CsCl-type CaPd (Pm-3m): calculated and measured properties

Lattice constant a: calculated: r2SCAN 3.506 Å; PBE 3.537 Å; PBEsol 3.47 Å | lab: 3.518 Å (cP2)